Computed values

DFT (LDA) gives the (110) surface of Fe2CoCu (Pmmm) (6.0 Å film) a work function φ of 5.3 eV.
DFT-PBE gives Ga substituting for Li in LiAg2 (P-3m1) (1 in 9) an electronic density of states near the Fermi level (within about 0.4 eV) of 0.274 states/eV per atom.
HSE06@PBE predicts that the rutile GeO2 (110) surface (12.7 Å film) has an EA of 6.4 eV.
DFT-PBE gives the W2MoN3 (10-10) surface (P-62m, No. 189) (4.3 Å film) a surface energy γ of 2.1 J/m2.
DFT (LDA) gives a thin (111)-oriented layer of Co (about 10 Å thick, with Cu for the outermost Co) a total magnetic moment per atom of 1.0 μB per atom.
SevenNet-l3i5 (machine-learned potential) predicts that Ba4F4BrClI2 (I4mm, No. 107) has a formation energy per atom of -3.1 eV atom⁻¹.
Experimentally, bulk Sc2O3 (cubic, Ia-3) has a band gap of 6.0 eV. DFT-PBEsol gives the Sc2O3 (0001) surface (R-3c, No. 167) (9.4 Å film) a computed minimum vertical band gap of 4.227 eV.
DFT-r2SCAN predicts that the rutile RhO2 (110) surface (12.7 Å film) has a work function φ of 6.7 eV.
PBEsol+D3(BJ) predicts that an ultrathin sheet of Sb2SeTe2 (R3m, No. 160) (3 layers) (remark: doubtful) has a valence band maximum below the vacuum level of 4.2 eV.
DFT-PBE predicts that the Ni2AlAs (010) surface (Pmn21, No. 31) (10.8 Å film) has a work function φ of 4.1 eV.
DFT-r2SCAN gives an ultrathin sheet of BAs (P63/mmc, No. 194) (2 layers) an EA of 4.7 eV.
DFT (LDA) gives ordered Si0.5Ge0.25Sn0.25 (P3m1, No. 156) a computed electronic gap between occupied and empty levels of 0.000 eV.
DFT-PBEsol gives the (010) surface of NaO2 (Pnnm) (5.6 Å film) an average nearest-neighbor distance ⟨dNN⟩ of 1.672 Å, an extent of the slab's atomic coordinates along the surface normal of 3.767 Å and a minimum interatomic distance of 1.338 Å.
DFT-PBEsol gives the neutral Pd vacancy (VPd) in PdAu (R-3m, No. 166) (32-atom cell, Au-rich) an energy of formation of 1.3 eV.
DFT (LDA) predicts that a neutral N vacancy in δ′-NbN (P63/mmc) (36-atom cell) has an electronic density of states near the Fermi level (within about 0.4 eV) of 0.296 states/eV per atom.
DFT-PBE gives the TiTaNbC3 (110) surface (I4mm, No. 107) (6.6 Å film) a work function φ of 3.6 eV.
RPBE gives RuCoNi (P21/m) a computed energy gap of 0.0 eV.
DFT-r2SCAN gives AlBN2 (Pmc21, No. 26) a static k value of 11.
DFT-PBE predicts that the PdNiGe2 (010) surface (P21/m, No. 11) (3.6 Å film) has a surface energy γ of 1.0 J/m2.
optB86b-vdW predicts that the K2Sn2CTe (11-20) surface (P3m1, No. 156) (5.7 Å film) (remark: doubtful: it includes the strain energy of another functional's geometry) has a surface energy γ of 0.2 J/m2.
PW91 gives BaHg (Pm-3m, No. 221) an electronic density of states near the Fermi level (within about 0.2 eV) of 0.686 states/eV per atom and a mean magnitude of the group velocity on the Fermi surface of 6.831 10⁵ m/s.
DFT-PBE predicts that the neutral C vacancy (VC) (next to 6 Nb) in ordered Ta0.5Nb0.5C (P-6m2, No. 187) (32-atom cell) has an average outward displacement of the defect's nearest neighbors of 0.076 Å and a displacement d_max of the most displaced host atom of 0.081 Å.
PET-OMAD-S (machine-learned potential) gives In3PSb2 (I-4m2) a formation energy per atom of -0.1 eV atom⁻¹.
PET-OMat-S (machine-learned potential) gives the neutral Nb vacancy (VNb) (next to 2 Ge and 8 Si) in NbWGeSi3 (Pm, No. 6) (24-atom cell, from the pure elements) an energy of formation of 3.8 eV.